First-principles data

Compound & Space group & Method & Static dielectric constant \\
\hline
BaBiCuSe$_3$ & P2$_1$/m & r2SCAN and r2SCAN+rVV10 & 27.2 \\
Sn$_3$As$_4$ & P$\bar{4}$3m & r2SCAN and r2SCAN+rVV10 & 17.2 \\
Cu$_2$ZnO$_3$ & Pmmn & r2SCAN and HSE06 & 12.5 \\
trirutile Fe$_2$TeO$_6$ & - & r2SCAN+U and HSE06 & 16.7 \\
SrCuScSe$_3$ & Cmcm & r2SCAN & 18.9 \\
NaSmSe$_2$ & R$\bar{3}$m & r2SCAN and r2SCAN+rVV10 & 13.8 \\
Li5NBr2 & Immm & r2SCAN & 7.7 \\
Sm$_3$CuSnS$_7$ & P6$_3$ & r2SCAN & 15.0 \\